Computed values

Ni2ScGe2 in I4/mmm by MACE-MPA-0 (machine-learned potential) → minimum optical phonon frequency ω_min at the Γ point (imaginary modes negative) 90.35 1/cm
Sr2PtNi3 in R-3m by DFT-r2SCAN → electronic density of states near the Fermi level (within about 0.2 eV) 0.816 states/eV per atom
GaBNP in Pmc21 by PBEsol0 → computed min. direct gap 2.149 eV
Heusler TaCo2Al, -2.25% [110] uniaxial strain, lateral dimensions fixed by DFT-r2SCAN (remark: without LO-TO splitting) → maximum zone-center phonon frequency (no LO-TO splitting) 352 1/cm
CdYZn4 in P6/mmm by DFT-r2SCAN → formation energy per atom -0.28 eV atom⁻¹
ZnY3N in Pmmm, at the lattice parameters of MgY3N by HSE12s → electronic density of states near the Fermi level (within about 0.2 eV) 0.547 states/eV per atom
SbInTe2 in R-3m by DFT-r2SCAN → bulk elastic modulus 36 GPa
La2RuGe in Amm2 by rMS-RPBEl → average volume per atom 25.1 Å³ per atom
TaAu3 in P4/nmm by DFT-PBEsol (remark: without LO-TO splitting) → maximum zone-center phonon frequency (no LO-TO splitting) 149 1/cm
Rb2PbCd2Se4 in C2/m by PET-OMat-S+D3(BJ) (machine-learned potential) → minimum optical phonon frequency ω_min at the Γ point (imaginary modes negative) 34.43 1/cm
ordered W0.75Mo0.25S1.25Se0.75 in P3m1, uniaxial [11-20] strain of +1.6% by rVV10 → average volume per atom 19.8 Å³ per atom
In3AlN3As in Cm by PBE0 → computed min. direct gap 1.377 eV
Rb2Sc2F4Br3Cl in I4mm by DFT-r2SCAN → computed min. direct gap 4.076 eV
Al7P2As3Sb2 in R3m by DFT-r2SCAN → minimum optical phonon frequency ω_min at the Γ point (imaginary modes negative) 38.59 1/cm
CsTlLi2Sn2S4 in Cm by DFT-HSE06 (remark: doubtful: it relaxed to a cell whose proportions differ from the given one's by over 8%) → electron effective mass 0.42 m_0
RbCuCl2 in P4/nmm by DFT-r2SCAN → electron effective mass 0.35 m_0